Calculated properties

crystal  space group  case  functional  small-strain Young's modulus [GPa]
platinum dialuminide (PtAl2)  Fm-3m, no. 225  fluorite structure, uniaxial compression along [100], other stress components relaxed  r²SCAN  100
nickel disilicide (NiSi2)  Fm-3m, no. 225  fluorite structure, uniaxial tension along [111], all other stress components relaxed  r²SCAN  254
indium nitride (InN)  P6_3mc, no. 186  wurtzite, uniaxial tension along [0001], all other stress components relaxed  r²SCAN  181
cadmium telluride (CdTe)  F-43m, no. 216  [100] compression with full transverse and shear relaxation  r²SCAN  23.8